At the DFT-r2SCAN level, Te5Se in P2/c, monoclinic shows a shear modulus of 6 GPa and a Young's modulus of 16 GPa.
At the r2SCAN+rVV10 level, Nb3TeBr3Cl4 in P3m1, trigonal shows a shear modulus of 16 GPa and a Young's modulus of 39 GPa.
At the DFT-r2SCAN level, ordered Mg0.25Zn0.75Se in P-43m, cubic shows a shear modulus of 26 GPa and a Young's modulus of 67 GPa.
According to DFT-r2SCAN, ScOF in Pca21 has a shear modulus of 65 GPa and a Young's modulus of 169 GPa.
According to r2SCAN+rVV10, K4Li2WNiAs4 in I222, orthorhombic has a shear modulus of 19 GPa and a Young's modulus of 48 GPa.
According to DFT-r2SCAN, BaScO3 in Pm-3m has a shear modulus of 50 GPa and a Young's modulus of 133 GPa.
According to DFT-PBEsol, Ni2ZnIn in Fm-3m, cubic has a shear modulus of 32 GPa and a Young's modulus of 91 GPa.